Calculated properties

formula, theory, remark, log10(k_f/s⁻¹) at 200 °C, log10(k_f/s⁻¹) at 300 °C, log10(k_f/s⁻¹) at 400 °C, log10 of the reverse reaction rate per site in s⁻¹ at unit coverages and 300 °C, log10 of the reactive sticking coefficient at 300 °C
the reaction CH3C(CH2)OH* → CH3C(CH)OH* + H* on Rh(111), harmonic transition-state theory on r2SCAN+rVV10//rev-vdW-DF2, the same calculation in rev-vdW-DF2 missed its lab check on barriers; the slab's lower magnetic state isn't used, 10.9, 11.3, 11.6, 7.7, 0.0